Calculated properties

Within DFT-r2SCAN, Si (elemental silicon) [Fd-3m] (under a constant hydrostatic pressure of 4 GPa, in tension along [111], other stresses relaxed, stress and strain counted from the hydrostatic state) (remark: on a k-mesh that may miss the band edges) is found to have a theoretical band-gap energy at 12.5% tensile elongation of 0.00 eV, a theoretical band-gap energy at 15% tensile elongation of 0.00 eV, a theoretical band-gap energy at 17.5% tensile elongation of 0.00 eV, a theoretical band-gap energy at 20% tensile elongation of 0.00 eV, a theoretical band-gap energy at 22.5% tensile elongation of 0.00 eV and a theoretical band-gap energy at 25% tensile elongation of 0.00 eV.

Within rev-vdW-DF2//r2SCAN+rVV10, the reaction In* + 3 iPrOH(g) → In vacancy holding 3 H + In(OiPr)3(g) at a top In atom (originally bonded to 5 O) on bare bixbyite In2O3(111) surface (1.78 nm² cell) (remark: r2SCAN+rVV10 missed its lab check on which materials etch) is found to have a ΔE_overall per atom removed of 1.20 eV.

neutral hydrolysis of the Si–O bond in the Zr silicate model cluster Si(OH)3-OZr(OH)3 in water (3 further explicit waters, in pure water, associative path) was studied in r2SCAN-D4/SMD//B3LYP-D4 (remark: this method missed its lab check; the metal has fewer neighbors than in many solids, so may react far more easily than its film; the metal may hold too few waters; forms with a further bridge, which can be much lower, were left out), where its ΔG‡(25 °C, largest rise from reactants or any earlier minimum) equals 71.4 kJ/mol and its common logarithm of the transition-state theory (TST) rate per bond per second in pure water at 25 °C equals 0.3.

Within transition-state theory on CCSD(T)//PBE0-D3(BJ), the gas-phase reaction AlH2(NHMe) → AlH3 + HN=CH2 (remark: not checked against measurements; the saddle lies below the separated products) is found to have a log10 of the high-pressure-limit unimolecular rate constant k∞ in s⁻¹ at 200 °C of -5.5, a log10 of the high-pressure-limit unimolecular rate constant k∞ in s⁻¹ at 300 °C of -2.3 and a log10 of the high-pressure-limit unimolecular rate constant k∞ in s⁻¹ at 400 °C of 0.0.

the surface dissociation step AlH2(CH3)* + * → AlH(CH3)* + H* on Al/Co-terminated CoAl(110) was studied in rev-vdW-DF2 (remark: this method puts whole depositions too far uphill), where its reaction energy for separately adsorbed reactants and products equals -0.17 eV.

SiCl3 adsorbed on Si/Ti-terminated C54-TiSi2(131) (axes a < b < c) was studied in r2SCAN+rVV10//rev-vdW-DF2 (remark: the same calculation in rev-vdW-DF2 missed its lab check; some starts fell apart, so it may be short-lived), where its ΔE_form with HCl, SiH4 and H2 gases as the energy reference equals -4.49 eV.

Mo/N-terminated β-Mo2N(001) with adsorbed MoO2(HCl)NCl was studied in rev-vdW-DF2 (remark: some starts fell apart, so it may be short-lived), where its d_min(Mo_ads-Mo_surf) equals 2.68 angstrom, its shortest adsorbate-to-substrate Cl–Mo bond distance equals 2.44 angstrom, its shortest adsorbate-to-substrate N–Mo bond distance equals 1.75 angstrom, its shortest adsorbate-to-substrate O–Mo bond distance equals 1.98 angstrom, its maximum Mo-Cl bond length within the adsorbate equals 2.81 angstrom and its d_Cl–H of the adsorbed species equals 1.31 angstrom.

A W dopant on a Hf site (WHf) in m-hafnium dioxide (net spin 2 μB at charge -2 and 1 μB at charge -3, in a metastable form at charge -3) was studied in DD-r2SCAN (remark: one charge is never the lowest (negative U); the same atoms are lower as another defect; such barriers missed their lab check, and real ones can be far lower), where its classical activation energy for electron capture at charge -2, from the CC diagram equals 0.14 eV.

Within optB88-vdW//r2SCAN+rVV10, the reaction Mo(CO)6 → Mo(CO)5* + CO* at a full inhibitor layer of 2,2,6,6-tetramethyl-3,5-heptanedione (enol) (bound by Hthd → C11H19O2* + ½ H2; 1.3 per nm²), less one molecule per cell, on bare molybdenum(110) (1.54 nm² cell) (remark: not checked against measurements) is found to have a final-state energy with products adsorbed, relative to reactants at infinite separation of -4.99 eV.

Within LAK on r2SCAN geometries, an O atom (bonded to 2 In and 1 Ga; 2.95 Å from the defect) at interstitial H (charge -1; as a hydroxyl; nearest metals Zn at 2.4 Å, In at 2.7 Å, In at 2.8 Å, Zn at 2.9 Å and In at 2.9 Å) in amorphous InGaZnO4 of low density (4.75 g/cm³) (remark: such values missed their lab check; a learned potential made the glass; metals trap two of the electrons, and in HSE06 such forms are almost never as stable as charge +1; includes a lasting rearrangement of the glass) is found to have a ¹⁷O quadrupole coupling C_Q (eQV_zz/h) of 4.76 MHz.

Within DFT-r2SCAN, an O atom (bonded to 2 In and 1 Ga; 3.41 Å from the defect) at an O vacancy (charge +2; the missing O was bonded to 1 In and 2 Ga; nearest metals Ga at 2.3 Å, Ga at 2.3 Å, Ga at 2.6 Å, Ga at 2.8 Å and In at 3.1 Å) in amorphous In-Ga-O with In:Ga = 1:1 (remark: not checked against measurements; a learned potential made the glass; without the cell's charged background, about 0.2 eV higher per unit of positive charge; with the core hole its sign may differ) is found to have an initial-state O 1s core-level binding energy shift relative to the O average in the defect-free film of -0.05 eV and an initial-state O 1s core-level binding energy shift relative to the same atom in the defect-free structure of 0.20 eV.

Within rev-vdW-DF2//r2SCAN+rVV10, the reaction pyridine → C5H4N* + H* (by C-H scission) on Mo native oxide, modeled as a-MoO3 with 4.1 OH/nm² (1.46 nm² cell) (remark: not checked against measurements; one patch of a glass that a learned potential made) is found to have a final-state energy with products adsorbed, relative to reactants at infinite separation of -0.75 eV.

Within r2SCAN+rVV10//rev-vdW-DF2, the reaction Rh(acac)(cod)* → Rh(cod)* + acac* on Rh(111) (acac: acetylacetonate, cod: 1,5-cyclooctadiene) (remark: this method puts whole depositions too far uphill; the slab's lower magnetic state isn't used) is found to have a reaction energy for separately adsorbed reactants and products of 0.12 eV.

Within DFT-r2SCAN, an In atom (neighbours O at 2.05, 2.15, 2.21 and 2.50 Å; H at 1.78 Å; nearest metal Zn at 3.31 Å; 1.78 Å from the defect) at an O vacancy holding one H (charge +1; as H on metal; the missing O was bonded to 2 In and 1 Ga; nearest metals In at 2.0 Å, In at 2.4 Å, Ga at 2.4 Å, Ga at 3.2 Å and Zn at 3.5 Å) in amorphous 3:1:2 indium-gallium-zinc oxide (remark: such values missed their lab check, which had only other elements; a learned potential made the glass; the sign means little, as η is near 1) is found to have a ¹¹⁵In quadrupole coupling C_Q (eQV_zz/h) of -245 MHz and a quadrupolar asymmetry parameter η_Q of 0.90.

Within binary-encounter-Bethe (BEB) theory on Hartree-Fock orbitals with an ωB97M-V threshold, gaseous AsOCl (name: chlorooxoarsenic) (remark: not checked against measurements) is found to have a total electron-impact ionization cross section at 12 eV of 0.108 Å², a total electron-impact ionization cross section at 15 eV of 0.801 Å², a total electron-impact ionization cross section at 20 eV of 2.53 Å², a total electron-impact ionization cross section at 30 eV of 4.97 Å², a total electron-impact ionization cross section at 50 eV of 7.04 Å² and a total electron-impact ionization cross section at 70 eV of 7.53 Å².

Within r2SCAN+rVV10, the etch step (*Ge)(*GeH)2GeH + HF(g) → (*GeH)2GeHF + *GeH (HF breaking the Ge-Ge back bond) on Ge(110):H (1 H per top Ge) (1.36 nm² cell) is found to have a ΔE_ZPE, adsorbed reactant to TS of -0.03 eV, a ZPE correction to the transition-state energy relative to the separated reactants of -0.01 eV, a ΔZPE for reactant adsorption of 0.03 eV and a ZPE correction to the reaction energy (separated reactants → product) of 0.00 eV.